Computed values

initially bare Cu(100), after adsorbing 1.0 Cl per nm², reaction HCl(g) → Cl(surface) + 1/2 H2(g), 1.01 nm² cell
functional: RPBE//r2SCAN+rVV10
remark: r2SCAN+rVV10 missed its lab check
mean reaction energy (from zero up to this coverage): -0.73 eV

Cl-terminated Si(111) (one Cl per top Si atom) with 10.4 Cl per nm² additionally adsorbed, reaction 1/2 Cl2(g) → Cl(surface), 1.15 nm^2 surface supercell
functional: (RPA+rSE)@PBEsol//r2SCAN+rVV10
remark: r2SCAN+rVV10 missed its lab check on metals; a rebuilt layer, which a real surface needn't reach
mean reaction energy (from zero up to this coverage): -1.43 eV

rearranged form of fluorinated β-Ga2O3(010), with terminal F and bridging F, after replacing 2.2 O per nm² by 2 F each, reaction O(surface) + F2(g) → 2 F(surface) + 1/2 O2(g), 1.37 nm^2 surface supercell
functional: HSE06//r2SCAN+rVV10
remark: not checked against measurements; a rebuilt layer, which a real surface needn't reach
mean reaction energy (from zero up to this coverage): -3.99 eV

rearranged form of amorphous SiO2 with OH, after adsorbing 2.8 HCl per nm², reaction HCl(g) → HCl(surface, split or whole), 1.45 nm² cell
functional: HSE06//r2SCAN+rVV10
remark: not checked against measurements; a rebuilt layer, which a real surface needn't reach; one patch of a glass that a learned potential made
mean reaction energy (from zero up to this coverage): -0.38 eV
mean reaction energy (from 1.4 per nm² up to this coverage): -0.27 eV

reorganized amorphous Al2O3 surface with F after removal of 3.6 O/nm² and addition of 2 F in place of each, reaction O(surface) + 2 HF(g) → 2 F(surface) + H2O(g), 1.11 nm^2 surface supercell
functional: r2SCAN+rVV10
remark: not checked against measurements; a rebuilt layer, which a real surface needn't reach; one patch of a glass that a learned potential made
mean reaction energy (from zero up to this coverage): -1.61 eV
mean reaction energy (from 2.7 per nm² up to this coverage): -1.31 eV

OH-bearing a-InGaZnO4 + 0.9 HCl(ads)/nm² in a rearranged geometry, reaction HCl(g) → HCl(surface, split or whole), 1.16 nm^2 surface supercell
functional: r2SCAN+rVV10
remark: not checked against measurements; a rebuilt layer, which a real surface needn't reach; one patch of a glass that a learned potential made
mean reaction energy (from zero up to this coverage): -2.04 eV

(0001) surface of β-Si3N4 bearing 6.0 NH2 and 6.0 NH per nm², after 2.0 NH2 per nm² were replaced by F, reaction NH2(surface) + HF(g) → F(surface) + NH3(g), 1.50 nm^2 surface supercell
functional: rev-vdW-DF2//r2SCAN+rVV10
remark: not checked against measurements
mean reaction energy (from zero up to this coverage): -1.00 eV
mean reaction energy (from 0.7 per nm² up to this coverage): -1.02 eV

bare Ag(100) following bromine adsorption, 0.8 × 10¹⁴ cm⁻² Br added, reaction Br(g) → Br(surface), 1.33 nm^2 surface supercell
functional: RPBE//r2SCAN+rVV10
remark: r2SCAN+rVV10 missed its lab check
mean reaction energy (from zero up to this coverage): -2.40 eV